Crystal; Space group; Theory; Result
TiNb4Sn; Cmmm; DFT (r2SCAN); volume 18 Å³ per atom
intermetallic Ag₂Au₂Zn₇; C2/m, monoclinic; DFT (r2SCAN); resistivity times mean free path along worst axis 12.0 ×10⁻¹⁶ Ω m²
vanadium ferrite; C2/m, monoclinic; r2SCAN+U; density 5.00 g/cm³
rubidium potassium chromium fluoride (Rb₂KCrF₆); I4/m, tetragonal; r2SCAN+U shifted to the HSE06 gap; "refractive index at long wavelengths 1.46; electronic permittivity 2.14; refractive index at 589 nm 1.47; birefringence at long wavelengths 0.001; birefringence at 589 nm 0.001; Abbe number 88"